Computed values

zinc-blende AlAs (space group F-43m), interstitial Mg, charge +2 by HSE06 -> on-site force constant of Mg (in any direction) 8.0 eV/Å²
C (carbon) (space group Fd-3m, No. 227), Mg in an interstitial position, charge state q = 0 by r2SCAN -> on-site force constant of Mg (softest direction) 33.9 eV/Å², on-site force constant of Mg (intermediate direction) 42.7 eV/Å², on-site force constant of Mg (stiffest direction) 80.3 eV/Å²